Ba2MoN2 (space group P-1) by r²SCAN+rVV10 => largest local moment 0.07 Bohr magnetons, magnetization 0.00 T, unsigned degree of spin polarisation at E_F 0.00 %, lowest energy among non-FM spin configurations, referenced to FM -65 meV per magnetic atom
monoclinic MoCu2O5 (space group C2/m) by DFT-r2SCAN => largest local moment 0.63 Bohr magnetons, magnetization 0.00 T, lowest energy among non-FM spin configurations, referenced to FM -13 meV per magnetic atom
AgCo2O4 (space group C2/m) by r²SCAN+U => largest local moment 2.72 Bohr magnetons, magnetization 0.00 T
rhombohedral Mn5Nb2Ti3 (space group R3m) by DFT-r2SCAN => largest local moment 3.69 Bohr magnetons, magnetization 0.00 T, unsigned degree of spin polarisation at E_F 0.00 %, lowest energy among non-FM spin configurations, referenced to FM -100.3 meV per magnetic atom
orthorhombic Ni4CuSe5 (space group Cmc21) by r²SCAN+rVV10 => largest local moment 0.57 Bohr magnetons, magnetization 0.00 T, unsigned degree of spin polarisation at E_F 0.00 %, lowest energy among non-FM spin configurations, referenced to FM -8 meV per magnetic atom
monoclinic RuZrCu2O6 (space group P21) by DFT-r2SCAN => largest local moment 0.99 Bohr magnetons, magnetization 0.00 T
monoclinic FeSeF7 (space group C2) by r²SCAN+U+rVV10 => largest local moment 4.08 Bohr magnetons, magnetization 0.00 T, lowest energy among non-FM spin configurations, referenced to FM -119 meV per magnetic atom
rhombohedral scandium monoboride (space group R-3m) by DFT-r2SCAN => largest local moment 0.32 Bohr magnetons, magnetization 0.00 T, unsigned degree of spin polarisation at E_F 0.00 %, lowest energy among non-FM spin configurations, referenced to FM -12 meV per magnetic atom
orthorhombic Ga3La5Ba (space group Pnma) by DFT-r2SCAN (remark: the magnetic order is undecided) => largest local moment 0.24 Bohr magnetons, magnetization 0.08 T, unsigned degree of spin polarisation at E_F 76 %, lowest energy among non-FM spin configurations, referenced to FM 2 meV per magnetic atom
Pt3CTe (space group P-1) by r²SCAN+rVV10 (remark: the magnetic order is undecided) => largest local moment 0.22 Bohr magnetons, magnetization 0.03 T, unsigned degree of spin polarisation at E_F 5 %, lowest energy among non-FM spin configurations, referenced to FM 1 meV per magnetic atom
ScTiMn3Fe (space group C2/m) by DFT-r2SCAN => largest local moment 2.93 Bohr magnetons, magnetization 0.48 T, unsigned degree of spin polarisation at E_F 13 %
orthorhombic MnRhO5Se (space group P212121) by r²SCAN+U+rVV10 (remark: the magnetic order is undecided) => largest local moment 3.38 Bohr magnetons, magnetization 0.52 T, lowest energy among non-FM spin configurations, referenced to FM 0.0 meV per magnetic atom
monoclinic TiP3N6 (space group C2) by r²SCAN+rVV10 => largest local moment 0.65 Bohr magnetons, magnetization 0.11 T, lowest energy among non-FM spin configurations, referenced to FM 2 meV per magnetic atom
cubic Fe2MnMo3NH2 (space group Fd-3m) by DFT-r2SCAN => largest local moment 3.15 Bohr magnetons, magnetization 0.27 T, unsigned degree of spin polarisation at E_F 36 %, lowest energy among non-FM spin configurations, referenced to FM -66 meV per magnetic atom
monoclinic Ti6K5Te12 (space group Cm) by r²SCAN+rVV10 (remark: the magnetic order is undecided) => largest local moment 0.81 Bohr magnetons, magnetization 0.08 T, unsigned degree of spin polarisation at E_F 100 %, lowest energy among non-FM spin configurations, referenced to FM 0.0 meV per magnetic atom
rhombohedral NbScNi2O6 (space group R32) by r²SCAN+U => largest local moment 1.69 Bohr magnetons, magnetization 0.00 T, lowest energy among non-FM spin configurations, referenced to FM -6 meV per magnetic atom
TlFeO(CO3) (space group P63) by r²SCAN+U => largest local moment 3.97 Bohr magnetons, magnetization 0.00 T, lowest energy among non-FM spin configurations, referenced to FM -130 meV per magnetic atom
orthorhombic FeTlO2 (space group Ima2) by r²SCAN+U => largest local moment 3.69 Bohr magnetons, magnetization 0.00 T, lowest energy among non-FM spin configurations, referenced to FM -304 meV per magnetic atom
LiCuMg6O8 (space group Fm-3m) by r²SCAN+U => largest local moment 0.95 Bohr magnetons, magnetization 0.00 T, lowest energy among non-FM spin configurations, referenced to FM -24.4 meV per magnetic atom
monoclinic Au6Pd4Ni (space group C2/m) by DFT-PBEsol (remark: the magnetic order is undecided) => largest local moment 0.51 Bohr magnetons, magnetization 0.00 T, unsigned degree of spin polarisation at E_F 0.00 %, lowest energy among non-FM spin configurations, referenced to FM -1 meV per magnetic atom
Ti3Cr3GaGe2 (space group P-62m) by DFT-r2SCAN => largest local moment 2.31 Bohr magnetons, magnetization 0.41 T, unsigned degree of spin polarisation at E_F 1 %, lowest energy among non-FM spin configurations, referenced to FM 105 meV per magnetic atom
monoclinic HgCuO2 (space group P21/c) by r²SCAN+U => largest local moment 0.65 Bohr magnetons, magnetization 0.00 T, lowest energy among non-FM spin configurations, referenced to FM -15 meV per magnetic atom
tetragonal CrNi2O5 (space group I41/amd) by r²SCAN+U => largest local moment 1.62 Bohr magnetons, magnetization 0.00 T, lowest energy among non-FM spin configurations, referenced to FM -39 meV per magnetic atom
Ba3Fe4Zn2As4P2 (space group I4mm) by DFT-r2SCAN => largest local moment 2.90 Bohr magnetons, magnetization 0.00 T, unsigned degree of spin polarisation at E_F 0.00 %, lowest energy among non-FM spin configurations, referenced to FM -303.5 meV per magnetic atom